{"compound": "Nd₃MnAlS₇", "space_group": "P6₃", "method": "r2SCAN and HSE06", "effective e33 along the optimum direction [C/m²]": 1.60, "effective d33 along the optimum direction [pC/N]": 41.8, "maximum shear piezoelectric charge constant [pC/N]": 43.5, "hydrostatic charge coefficient dh (absolute value) [pC/N]": 13.2, "maximum longitudinal piezoelectric voltage coefficient g33* [mV m/N]": 180, "square of the maximum thickness-mode electromechanical coupling factor [%]": 17.9}